## Co at the Σ3 (111)[1-10] symmetric tilt grain boundary in bcc W, substituting on the most open W site, one solute atom per 0.70 nm²
r2SCAN results
remark: this method missed its lab check
E_seg vs. substitutional solute in bulk W (E_seg < 0: segregation favored): 0.08 eV